{"compound": "beta-silicon nitride", "space_group": "P63/m", "system": "pair made of a substitutional titanium impurity at the silicon site and a substitutional boron impurity at the silicon site, charge 0, spin 1/2, about Cs symmetry, nucleus: N with 1 B at 1.63 Å, 1 Si at 1.78 Å and 1 Ti at 1.96 Å, with the most spin", "method": "HSE06", "smallest-magnitude principal value of the ¹⁴N hyperfine tensor [MHz]": -7.61, "¹⁴N HFC principal value Aii (second largest in magnitude) [MHz]": -8.78, "A(¹⁴N) principal value (largest in magnitude) [MHz]": 96.3, "core-polarization contribution to the ¹⁴N isotropic hyperfine coupling constant [MHz]": -35.4}